{"compound": "AlAs (F-43m) with Zn on 3.12% of the Al sites (6.8×10²⁰ cm⁻³)", "system": "periodic array of neutral dopants, at the undoped r2SCAN lattice, no spin-orbit coupling", "method": "r²SCAN", "remark": "not checked against measurements", "Fermi level depth below the valence band maximum (undoped host, rigid-band approximation, same hole concentration) [eV]": 0.144, "D(EF) for rigid bands of the pure host at matched hole density [per eV per cm³]": 7e+21}
{"compound": "GaP (F-43m) with Be on 1.56% of the Ga sites (3.9×10²⁰ cm⁻³)", "system": "periodic array of neutral dopants, at the undoped r2SCAN lattice, no spin-orbit coupling", "method": "TASK on r2SCAN geometries", "remark": "not checked against measurements", "E_VBM − EF of the pure host at equal hole concentration with a homogeneous compensating background charge [eV]": 0.145}
{"compound": "F-43m GaP host with zinc incorporated at 3.12% of the gallium lattice positions (7.7×10²⁰ cm⁻³)", "system": "periodic dopants in the neutral charge state, lattice vectors of the r2SCAN-relaxed undoped host, spin-orbit effects omitted", "method": "LAK on r2SCAN geometries", "remark": "not checked against measurements", "Fermi level depth below the valence band maximum (undoped host, rigid-band approximation, same hole concentration) [eV]": 0.208, "D(EF) for rigid bands of the pure host at matched hole density [per eV per cm³]": 5.7e+21}
{"compound": "InSb (F-43m) with Be on 6.25% of the In sites (9.0×10²⁰ cm⁻³)", "system": "periodic array of neutral dopants, at the undoped r2SCAN+rVV10 lattice, no spin-orbit coupling", "method": "LAK on r2SCAN geometries", "remark": "not checked against measurements", "Fermi level depth below the valence band maximum (undoped host, rigid-band approximation, same hole concentration) [eV]": 0.305, "D(EF) for rigid bands of the pure host at matched hole density [per eV per cm³]": 4.9e+21}